DFT results

We ran r²SCAN on HSE06 geometries on interstitial Ir in alpha-Al2O3 (space group R-3c) (charge -2, spin 1/2, about C1 symmetry, nucleus: Al with 4 O at 1.78 to 1.92 Å and 1 Ir at 2.21 Å, 2.21 Å from the atom with the most spin) (remark: a lower, rearranged state exists) and found that its aluminum-27 nuclear quadrupole coupling eQV_zz/h is -18.6 MHz and its integrated spin magnetization in the atom's Voronoi volume is -0.003 electrons.

When the O_N–Sc_Al complex in 2H-AlN (charge 0, spin 1/2, about C1 symmetry, nucleus: Al with 4 N at 1.87 to 1.90 Å, 5.28 Å from the atom with the most spin) is calculated with r²SCAN on HSE06 geometries, the aluminum-27 nuclear quadrupole coupling eQV_zz/h is 1.94 MHz and the integrated spin magnetization in the atom's Voronoi volume is 0.011 electrons.

We ran PBEsol on HSE06 geometries on the Al_Ge–Al_Ge complex in argutite (GeO2) (charge 0, spin 1, about Cs symmetry, nucleus: Al with 6 O at 1.82 to 1.98 Å, part of the defect, 1.98 Å from the atom with the most spin) (remark: not a gapped ground state in this method) and found that its aluminum-27 nuclear quadrupole coupling eQV_zz/h is 3.06 MHz and its integrated spin magnetization in the atom's Voronoi volume is -0.007 electrons.